intermetallic LiNbOsPb (space group F-43m), constrained to the LiNbOsSn lattice
functional: DFT-LDA
lowest zone-center optical phonon frequency (negative if imaginary): 163.3 cm⁻¹
one-third of the trace of the high-frequency dielectric tensor: 27.30
static refractive index n(0) averaged over directions: 5.225
Δn (n_e − n_o): 0.000

titanium gallium antimonide Ti2GaSb3 (space group P-4m2)
functional: PET-OMAD-S (machine-learned potential)
lowest zone-center optical phonon frequency (negative if imaginary): 84.59 cm⁻¹

Ta2PtTi3 (space group R-3m)
functional: r2SCAN meta-GGA
lowest zone-center optical phonon frequency (negative if imaginary): 69.93 cm⁻¹

TiCr2 (space group Fd-3m)
functional: r2SCAN meta-GGA
lowest zone-center optical phonon frequency (negative if imaginary): 236.5 cm⁻¹

scandium germanide Sc2Ge (space group P-3m1)
functional: DFT-LDA
lowest zone-center optical phonon frequency (negative if imaginary): 186.5 cm⁻¹

Si6GeC5 (space group P31m), shear strain of +1.5% between the [1-100] and [0001] directions
functional: MACE-MPA-0 (machine-learned potential)
lowest zone-center optical phonon frequency (negative if imaginary): 163.0 cm⁻¹

HfMoS3Te (space group P3m1), at p = 1 GPa
functional: r2SCAN+D3(BJ)
lowest zone-center optical phonon frequency (negative if imaginary): 25.65 cm⁻¹

K2NaLiSSe (space group Pmm2)
functional: DFT (PBEsol)
lowest zone-center optical phonon frequency (negative if imaginary): 80.33 cm⁻¹
one-third of the trace of the high-frequency dielectric tensor: 3.831
static refractive index n(0) averaged over directions: 1.957